First-principles data

With r2SCAN, we obtain for BaZn2Ge2 (I4/mmm) a reflectivity for light of wavelength 450 nm of 55 %, a reflectivity for light of wavelength 550 nm of 51 %, a reflectivity for light of wavelength 633 nm of 53 % and a reflectivity for light of wavelength 650 nm of 53 %.

Calculations on MnO6PtSn (No. 102) with HSE06 yield a theoretical bandgap of 1.91 eV.

Calculations on Ho3Pd4Ge4 (Immm) with r2SCAN yield a mean Bader atomic volume of holmium of 15.9 Å³, a mean Bader atomic volume of palladium of 19.2 Å³ and a mean Bader atomic volume of germanium of 19.4 Å³.

With r2SCAN, we obtain for Cu3MnS4 (No. 31) a net spin moment of 0.25 Bohr magnetons per atom.